r2SCAN run on CsLaTiO4 [Pnma] finished: energy of formation = -3.1 eV/atom
r2SCAN run on LaMgSb [I4/mmm] finished: energy of formation = -1.0 eV/atom